[DFT (r2SCAN)] Ca₂Ir₃As₄ (space group Fmmm, #69): absorption of a small sphere in water (400 to 700 nm) = 9.5 μm²/μm³, absorption of a small sphere in water (700 to 1350 nm) = 3.9 μm²/μm³
[DFT (r2SCAN)] BaAgAu₂In (space group I-4m2, #119): absorption of a small sphere in water (400 to 700 nm) = 31 μm²/μm³, absorption of a small sphere in water (700 to 1350 nm) = 5.0 μm²/μm³
[DFT (r2SCAN)] Hf₂Cu₃Au (space group P4mm, #99): absorption of a small sphere in water (400 to 700 nm) = 13 μm²/μm³, absorption of a small sphere in water (700 to 1350 nm) = 4.9 μm²/μm³
[DFT (r2SCAN)] Y₃RuIn₅ (space group P-62m, #189): absorption of a small sphere in water (400 to 700 nm) = 13 μm²/μm³, absorption of a small sphere in water (700 to 1350 nm) = 6.6 μm²/μm³
[r2SCAN+rVV10] La₄SeBr₅ (space group C2/m, #12): absorption of a small sphere in water (400 to 700 nm) = 33 μm²/μm³, absorption of a small sphere in water (700 to 1350 nm) = 13 μm²/μm³
[DFT (r2SCAN)] ScHfZn₄ (space group Pmmm, #47): absorption of a small sphere in water (400 to 700 nm) = 21 μm²/μm³, absorption of a small sphere in water (700 to 1350 nm) = 6.4 μm²/μm³
[DFT (r2SCAN)] BaPd (space group Pnma, #62): absorption of a small sphere in water (400 to 700 nm) = 18 μm²/μm³, absorption of a small sphere in water (700 to 1350 nm) = 7.0 μm²/μm³
[DFT (r2SCAN)] CaPd₂Al₂ (space group I4/mmm, #139): absorption of a small sphere in water (400 to 700 nm) = 36 μm²/μm³, absorption of a small sphere in water (700 to 1350 nm) = 2.1 μm²/μm³